RPBE on r2SCAN geometries predicts that Ag diffusion by exchange with a vacancy in Ni1 Si1 (space group Pnma) (at a Si lattice site with a paired Si vacancy, cell axes ordered b < a < c) (remark: not checked against measurements; an upper bound; activation energies built on it missed their lab check) has an Em along [010] of 1.25 eV, an upper bound on the barrier to 3D long-range migration, Em of 1.49 eV and a maximum saddle-point energy of the dopant-moving jumps, with the lowest dopant–vacancy pair as zero of 0.26 eV.
DFT (r2SCAN) predicts that B hopping between interstitial positions in WC-type TaN (path: the lowest for long-range travel within one plane) (remark: not checked against measurements) has a diffusion barrier of 0.54 eV.
RPBE gives the vacancy left by removing one Os atom from the Os/Si-terminated (110) surface of CsCl-type OsSi (unreconstructed surface) (remark: the same calculation in r2SCAN missed its lab check on pure metals' adatoms; this ideal face wouldn't be stable in equilibrium) an Em (∥ [001]) of 1.95 eV and an Em⊥, migration barrier perpendicular to the [001] direction of 2.94 eV.
PBEsol on r2SCAN geometries gives Ag hopping between interstitial positions in C1 Ta2 (space group P-3m1) (remark: not checked against measurements; a lower, disordered structure isn't counted) a migration barrier within the (001) plane of 2.85 eV, an upper bound on the barrier to 3D long-range migration, Em of 3.34 eV and a transition-state solution energy of Ag, highest saddle, vs. elemental bulk Ag of 10.84 eV.
r2SCAN+rVV10 gives diffusion of the Al vacancy along the coincidence interface of Al3Sc(111) with two sheets of graphene (commensurate 3:16 surface cells, θ = 30°, ε(graphene) = 1.8%, 1.8%) (remark: the same calculation in r2SCAN missed its lab check; an idealized interface) an activation energy for migration along [10-1] of 1.36 eV, an activation energy for migration along [-12-1] of 1.36 eV, an excess migration barrier over bulk for the easiest direction of 0.31 eV and a migration barrier in the easiest direction minus the bulk's, plus the segregation energy of -0.01 eV.
DFT (r2SCAN) predicts that the Al vacancy on Al-terminated fluorite AuAl2(111) (lowest-energy termination, no surface reconstruction) (remark: this method missed its lab check on pure metals' adatoms; this ideal face wouldn't be stable in equilibrium) has an Em of 0.90 eV and an effective diffusion barrier, formation energy plus migration barrier, stoichiometric crystal at 300 °C of 1.22 eV.
HSE06 on r2SCAN geometries gives W vacancy (V_W) diffusion in C1 W1 (space group P-6m2) (diffusion of the material's own atoms) (remark: not checked against measurements; a hybrid on so coarse a k-mesh is unreliable in a metal; activation energies built on it missed their lab check) an Em (3D) of 4.23 eV.
RPBE on r2SCAN geometries predicts that Ag hopping between interstitial positions in Co1 Si2 (space group Fm-3m) (remark: not checked against measurements; a lower path may be missing) has an Em (3D) of 2.59 eV, a transition-state solution energy of Ag, highest saddle, vs. elemental bulk Ag of 4.89 eV and a migration barrier for purely interstitial diffusion, without occupying a host lattice site of 3.18 eV.
hybrid DFT (HSE06) predicts that In hopping between interstitial positions in N2 O1 Si2 (space group Cmc21) (path: the lowest for long-range travel along one line, charge +1) (remark: not checked against measurements) has a diffusion barrier of 0.81 eV, a migration volume (positive if pressure raises the barrier) of 1.7 Å³, a strain derivative of the migration barrier for biaxial strain in the (001) plane (tensile positive) of -48 meV/% and a slope of the hopping barrier versus tensile strain for uniaxial loading along [100] of 14 meV/%.
PBEsol on r2SCAN geometries predicts that Mo hopping between interstitial positions in N1 Nb1 (space group P-6m2) (remark: not checked against measurements) has an Em along [001] of 1.69 eV, an Em (3D) of 1.90 eV and a transition-state solution energy of Mo, highest saddle, vs. elemental bulk Mo of 13.48 eV.
DFT (r2SCAN) predicts that Ti migration by the vacancy mechanism in TiN (space group Fm-3m) (self-diffusion) (remark: not checked against measurements; activation energies built on it missed their lab check) has an Em (3D) of 3.86 eV.
DFT (PBEsol) gives an adsorbed Ca atom on the Al termination of I4/mmm Al4Ca(112) (lowest-energy termination, no surface reconstruction) (remark: the same calculation in r2SCAN missed its lab check on pure metals' adatoms) an Em (∥ [-110]) of 0.66 eV, a diffusion activation energy parallel to [-110], including the defect formation energy, for the stoichiometric crystal at 300 °C of 1.81 eV, an Em⊥, migration barrier perpendicular to the [-110] direction of 1.22 eV and a diffusion activation energy normal to [-110], including the defect formation energy, for the stoichiometric crystal at 300 °C of 2.38 eV.